Simulation summary

[PBEsol ΔSCF on r2SCAN+rVV10 geometries] hydroxylated monoclinic ZrO2(-111), with 4.5 bridging OH per nm², surface Zr atom (bonded to 6 O, and to N of the adsorbate; 1.8 Å below the adsorbate-free surface's top heavy atom; one of 2 alike) beside reacted benzotriazole (split into C6H4N3 (on Zr) and H (on O)), coverage 0.75 per nm² (remark: its lab check passed, but had no case like this; its calibration, in a metal, may not carry over; other products may be lower; less sure for a transition metal in a compound): core-level Zr 3d5/2 binding energy (from the vacuum level of the adsorbate-free surface, calibrated to one measured line) = 185.80 eV